At the PBE0-D3(BJ) level, the gas-phase reaction ZnEt2 + H2S → ZnEt(SH) + C2H6 shows a magnitude of the transition state's imaginary frequency of 1131 cm-1, a S-H distance in the transition state (breaking bond) of 1.628 Å, a Zn-C distance in the transition state (breaking bond) of 2.117 Å, a C-H distance in the transition state (forming bond) of 1.521 Å and a Zn-S distance in the transition state (forming bond) of 2.545 Å.

According to PBEsol on HSE06 geometries, a complex of a H interstitial defect and an Al vacancy in w-AlN (charge +1, spin 3/2, about Cs symmetry, nucleus: Al with 4 N at 1.87 to 1.89 Å, 1.89 Å from the atom with the most spin, mean of 2 alike) (remark: a state with opposed spins is lower; the ground state is unsure; the isotropic part lacks core polarization) has an isotropic ²⁷Al hyperfine coupling a of -7.98 MHz and an axial ²⁷Al hyperfine coupling b (A∥ = a + 2b) of 0.26 MHz.

At the ωB97M-V//ωB97X-D3(BJ) level, gaseous SnCl3(NH2) (name: amidotrichlorotin) (remark: not checked against measurements) shows a vertical ionization energy of 10.72 eV, an adiabatic ionization energy of 9.71 eV, a vertical electron affinity of 0.59 eV, an adiabatic electron affinity of 2.02 eV and an anion vertical detachment energy of 3.55 eV.

At the unimolecular rate theory on CCSD(T)//PBE0-D3(BJ) level, gaseous Al(CH3O)I2 (at 10 Pa with 100 Pa N₂ as the bath gas) (remark: the same calculation in ωB97M-V missed its lab check on main-group rates) shows a log10 of the total one-step unimolecular decomposition rate in s⁻¹ (100 °C) of -13.7, a log10 of the total one-step unimolecular decomposition rate in s⁻¹ (200 °C) of -8.0, a log10 of the total one-step unimolecular decomposition rate in s⁻¹ (300 °C) of -4.3, a log10 of the total one-step unimolecular decomposition rate in s⁻¹ (400 °C) of -1.7 and a temperature at which the total one-step unimolecular decomposition rate reaches 0.01 s⁻¹ of 385 °C.